[DFT-PBEsol] orthorhombic germanium monotelluride: energy relative to the rocksalt structure = 57.81 meV/atom